With ωB97X-D3(BJ), we obtain for the protolytic elimination of HF from W(NH<sub>2</sub>)<sub>3</sub>F<sub>3</sub> + NH<sub>3</sub> to form W(NH<sub>2</sub>)<sub>4</sub>F<sub>2</sub> in the gas phase a length of the newly formed W–N bond in the first product of 1.95 angstrom, a Mayer bond order of the first product's new tungsten–nitrogen bond of 1.21, a q<sub>Hirshfeld</sub>(W) in product 1 of 0.76 e, a r(H–F) for the bond formed in the second product of 0.93 angstrom and a BO_Mayer(H–F) of the new bond in product 2 of 0.97.
Calculations on the W_Ru + N_i defect complex in Ru in P6<sub>3</sub>/mmc (96 atoms in the defect-free supercell) with DFT (r2SCAN) yield a d(W–N) in the lowest-energy structure found of 2.02 angstrom.